DFT results

Q: What does r²SCAN+rVV10 give for the band of the Si-O stretch of OH bonded to Si (mixed with the motion of the slab's own bonds; one mode per cell) at the reacting site after the step O-H* + O-Hf(NEtMe)3* → (O)2Hf(NEtMe)2* + HNEtMe (earlier: Hf(NEtMe)4 binds at O-H and loses NEtMe as HNEtMe) on a-SiO₂ (4.1 OH/nm²) (supercell cross-section 1.5 nm²) (remark: such values missed their lab check in r2SCAN+rVV10; one small patch, and a learned potential made the glass; the product may have lower forms; less sure, as it couples to atoms that were held)?
A: The harmonic wavenumber is 914 cm-1 and the harmonic wavenumber with D in place of H is 919 cm-1.

Q: What does rev-vdW-DF2 give for the band of the antisymmetric Hf-O stretch of O bonded to two Hf and Mo (one mode per cell) at the reacting site before the step O-MoF5* + H2O → O-MoF4(OH)* + HF (earlier: MoF6 binds at O-H and loses F as HF) on hydroxylated m-HfO₂(-111) surface (OH coverage: 2.3 nm⁻² terminal, 2.3 nm⁻² bridging) (supercell cross-section 1.3 nm²) (remark: such values missed their lab check in r2SCAN+rVV10; other bonds also changed, which the equation doesn't show)?
A: The harmonic wavenumber is 594 cm-1.

Q: What does DFT (PBEsol) give for the band of the O-H stretch of OH bonded to Ga and In (one mode per cell) at the reacting site after the step O-H* + O-SiH2(NEt2)* → (O)2SiH2* + HNEt2 (earlier: SiH2(NEt2)2 binds at O-H and loses NEt2 as HNEt2) on a-InGaZnO₄ (6.9 OH/nm²) (supercell cross-section 1.2 nm²) (remark: such values missed their lab check in r2SCAN+rVV10; one small patch, and a learned potential made the glass; the product may have lower forms)?
A: The harmonic wavenumber is 3666 cm-1.

Task: estimate the DFT (PBEsol) result for the band of the antisymmetric Ge-H stretch of GeH3 bonded to Ge (2 modes per cell) at the reacting site after the step Ge2H6(g) → Ge2H5* + H* (at the two atoms of one dimer (bare Si and bare Si)) on Si(001)-(2×1) surface terminated with hydrogen except at the reaction site (supercell cross-section 2.4 nm²) (remark: the product may have lower forms).
Answer: harmonic wavenumber (intensity-weighted mean) 2088 cm-1

Task: estimate the rev-vdW-DF2 result for the band of the wag of NH2 bonded to two Si (mixed with the twist of NH2 bonded to two Si; one mode per cell) at the reacting site before the step N-MoCl4* + NH3 → N-MoCl3(NH2)* + HCl (earlier: MoCl5 binds at N-H and loses Cl as HCl; one surface proton had also moved) on β-Si₃N₄(0001) with NH₂ and NH coverages of 6.0 and 6.0 nm⁻² (supercell cross-section 1.5 nm²) (remark: such values missed their lab check in r2SCAN+rVV10).
Answer: harmonic wavenumber 1226 cm-1

Q: What does rev-vdW-DF2 give for the band of the O-H stretch of OH bonded to Hf and two Zr (one mode per cell) at the reacting site after the step O-HfCl3* + H2O → O-HfCl2(OH)* + HCl (earlier: HfCl4 binds at O-H and loses Cl as HCl) on hydroxylated (-111) face of monoclinic-phase ZrO₂ with bridge-bonded OH at an areal density of 4.5 nm⁻² (supercell cross-section 1.3 nm²) (remark: such values missed their lab check in r2SCAN+rVV10; the product may have lower forms)?
A: The harmonic wavenumber is 3604 cm-1.